Compound; Symmetry; System; Theory; Remark; Result
magnesium oxide; -; Ga_{Mg}-N_{O} pair, charge -1, spin 1/2, about C4v symmetry, nucleus: Mg with 6 O at 2.02 to 2.11 Å, 4.24 Å from the atom with the most spin, mean of 4 alike; r²SCAN on HSE06 geometries; "this charge is never the stable one; the isotropic part lacks core polarization"; "²⁵Mg Fermi contact term a_iso -6.56 MHz; b(²⁵Mg) = (A∥ − a)/2 -0.27 MHz"
amorphous oxide of Ga and Zn in the atomic ratio 1:5; -; "Zn atom (bonded to 4 O; 2.33 Å from the defect) at interstitial H (charge -1; as a hydroxyl; nearest metals Zn at 2.3 Å, Zn at 2.4 Å, Zn at 2.5 Å, Ga at 2.5 Å and Zn at 2.7 Å)"; LAK on r²SCAN geometries; "such values missed their lab check; a learned potential made the glass; metals trap two of the electrons, and in HSE06 such forms are almost never as stable as charge +1; includes a lasting rearrangement of the glass"; nuclear quadrupole coupling constant C_Q of ⁶⁷Zn 15.8 MHz
amorphous oxide of In and Ga in the atomic ratio 2:1; -; Ga atom (bonded to 4 O at 1.81 to 1.95 Å), pristine structure from quench run 7; r²SCAN with semicore states; "such values missed their lab check; a learned potential made the glass; the sign means little, as η is near 1"; ⁷¹Ga C_Q -23.8 MHz
the reaction Al(C2H5)(hfac)* → Al(C2H5)* + hfac* on Al/Cu-terminated θ-CuAl2(101); -; hfac: hexafluoroacetylacetonate; RPBE//rev-vdW-DF2; the surface itself rearranges; forward barrier Ea,fwd, referenced to the adsorbed reactant 1.24 eV
aqueous oxidation of the Si-H bond of SiH2(NH2)-H (a cluster model of hydrogen-rich nitride or polysilazane) by peracetic acid; -; 3 extra explicit H2O, [etchant] = 1 M, multistep oxidation pathway; LC-ωPBE-D3(BJ)/SMD//B3LYP-D4; "this method missed its lab check; the change with temperature is unreliable; probably overstates the barrier, as another protonated group would leave first"; log10 of the pseudo-first-order Eyring rate constant per bond in s⁻¹ at 80 °C and 1 mol/L etchant 0.4
OH-terminated α-cristobalite SiO2(101) with 4.9 OH nm⁻² as single silanols; -; "reaction B-O-H* + Sn(NMe2)4 → B-O-Sn(NMe2)3* + HNMe2 (next cycle's ligand exchange; following O-H* + BCl3 → O-BCl2* + HCl and then O-BCl2* + H2O → O-BCl(OH)* + HCl and then O-BCl(OH)* + H2O → O-B(OH)2* + HCl; the grafted B is bonded to one O of the surface), 1.63 nm² supercell"; HSE06-D3(BJ)//r²SCAN+rVV10; -; "computed initial band gap Eg of the thin slab with its surface states 7.70 eV; position of the slab's highest filled level on the vacuum scale prior to the reaction step -8.98 eV; lowest unoccupied orbital energy of the unreacted slab on the vacuum scale -1.28 eV; computed E_LUMO − E_HOMO of the thin slab in the TS configuration (surface states counted) 4.55 eV; computed HOMO–LUMO gap of the thin slab after reaction (including surface states, any gaseous by-product removed) 4.63 eV; top of the slab's occupied states referenced to vacuum after the step once any gaseous product has left -6.01 eV"
amorphous In-Ga-Zn oxide (In:Ga:Zn = 1:3:2); -; O atom (bonded to 2 In and 2 Zn at 1.95 to 2.14 Å), defect-free, quenched sample 6; r²SCAN with semicore states; "such values missed their lab check; a learned potential made the glass"; C_Q(¹⁷O) 0.99 MHz
clean In2O3(111) (bixbyite, space group Ia-3); -; "surface In atom (bonded to 5 O, and to O of the adsorbate; 0.9 Å below the adsorbate-free surface's top heavy atom) beside intact adsorbed EtOH, adsorbed at an areal density of 0.56/nm²"; HSE06 ΔSCF on r²SCAN+rVV10 geometries; -; In 3d5/2 core-level shift with respect to the substrate line -0.08 eV
amorphous GeS2 network; -; one triplet O2 molecule, at one supercell's bottleneck, with a closest O–S contact of 2.88 Å and its centre 2.42 Å from the nearest atom of the empty host; rev-vdW-DF2 on r²SCAN+rVV10 geometries; "not checked against measurements; a learned potential made the glass; the search can miss sites where the gas takes an electron or reacts; one of the path's saddles is unconfirmed, so the barrier may be too low"; "Ea for permeation (highest transition state on the easiest route through the glass vs. the free gas) 0.41 eV; ETS − E_min for diffusion (TS: highest point of the easiest path through the glass, min: lowest-energy site) 0.63 eV"
the aqueous conversion of [Cd(C6H6O7)(H2O)3] (distorted octahedral, singlet, ligand bound by 1 alcohol OH and 2 carboxyl O, protonated at carboxyl O and coordinated alcohol O) to [Cd(C6H6O7)(H2O)5] (octahedral, singlet, ligand bound by 1 carboxyl O, protonated at alcohol O and carboxyl O); -; "balanced by liquid water; ligand, in any protonation state: citrate"; LC-ωPBE-D3(BJ)/SMD//B3LYP-D4 with no outer waters; not checked against measurements; standard Gibbs energy change at 25 °C 29.5 kJ mol⁻¹
AuAl2; Fm-3m; Sb migration by the vacancy mechanism, on Al's site, paired with a vacancy of Al; optB86b-vdW on r²SCAN geometries; the same calculation in r2SCAN missed its lab check; diffusion activation energy at constant vacancy concentration 0.43 eV
the gas-phase protolysis Co(tmeda)Cl2 + (CH3)2NNH2 → Co(CH3N(CH3)NH)(tmeda)Cl + HCl; -; tmeda: tetramethylethylenediamine; collision-limit rate theory on r²SCAN-D4//ωB97X-D3(BJ); "the same calculation in ωB97M-V missed its lab check on rates; no saddle was found, and the real rate may be far lower"; "upper bound on log10(k∞/cm³ molecule⁻¹ s⁻¹) at 100 °C -25.6; upper bound on log10(k∞/cm³ molecule⁻¹ s⁻¹) at 200 °C -22.6; upper bound on log10(k∞/cm³ molecule⁻¹ s⁻¹) at 300 °C -20.6; upper bound on log10(k∞/cm³ molecule⁻¹ s⁻¹) at 400 °C -19.2"